When LuAl5 (P6/mmm) is calculated with DFT (r2SCAN), the density of electronic states g(E) within roughly 0.2 eV on either side of the Fermi level is 0.514 states/eV per atom.
We ran DFT (PBEsol) on ZrTi$_3$MoN$_5$ (zirconium titanium molybdenum nitride) (R3m) (-2.4% biaxial strain in (0001), no Poisson relaxation) and found that its density of electronic states g(E) within roughly 0.2 eV on either side of the Fermi level is 0.344 states/eV per atom, its energy relative to the unstrained structure is 25.88 meV per atom and its average of the two in-plane principal stresses (tension taken as positive) is -18.24 GPa.
When Al2PN (P-4m2) is calculated with PBE+D3 (remark: doubtful), the density of electronic states g(E) within roughly 0.2 eV on either side of the Fermi level is 0.081 states/eV per atom.
When CoAgSi$_2$ (cobalt silver silicide) (Pmn2$_1$) (pressurized to 3 GPa) is calculated with DFT (PBEsol), the density of electronic states g(E) within roughly 0.2 eV on either side of the Fermi level is 0.392 states/eV per atom.
We ran DFT (PBE) on CdZnTe$_2$ (cadmium zinc telluride) (P4/mmm) and found that its density of electronic states g(E) within roughly 0.2 eV on either side of the Fermi level is 0.477 states/eV per atom and its average electron speed at the Fermi level is 5.425 10⁵ m/s.
We ran DFT (r2SCAN) on BaSn2PAs (P4mm) and found that its density of electronic states g(E) within roughly 0.2 eV on either side of the Fermi level is 0.490 states/eV per atom.
When CsCl-type AlRu is calculated with rVV10, the density of electronic states g(E) within roughly 0.2 eV on either side of the Fermi level is 0.838 states/eV per atom and the average electron speed at the Fermi level is 5.304 10⁵ m/s.
We ran DFT (PBEsol) on intermetallic Ta$_4$Mo$_2$RuCo (R$\bar{3}$m) (+2% biaxial strain in (0001), no Poisson relaxation) and found that its density of electronic states g(E) within roughly 0.2 eV on either side of the Fermi level is 0.458 states/eV per atom, its spin polarization near E$_F$ is 45.30 %, its largest atomic spin magnetic moment is 1.095 Bohr magnetons, its energy relative to the unstrained structure is 20.27 meV per atom and its average of the two in-plane principal stresses (tension taken as positive) is 10.30 GPa.
We ran revTPSS on intermetallic FeCoNi (P2/m) (+1.6% axial strain in the [001] direction) and found that its density of electronic states g(E) within roughly 0.2 eV on either side of the Fermi level is 0.760 states/eV per atom, its spin polarization near E$_F$ is -61.36 % and its largest atomic spin magnetic moment is 2.721 Bohr magnetons.
We ran DFT (PBE) on NbO$_2$ (niobium oxide) (I4$_1$/amd) and found that its density of electronic states g(E) within roughly 0.2 eV on either side of the Fermi level is 0.259 states/eV per atom.
We ran DFT (PBE) on GeSb7 (R3m) (remark: doubtful) and found that its density of electronic states g(E) within roughly 0.2 eV on either side of the Fermi level is 0.318 states/eV per atom.
We ran DFT (LDA) on a sheet of TiSe2 and found that its density of electronic states g(E) within roughly 0.2 eV on either side of the Fermi level is 0.312 states/eV per atom.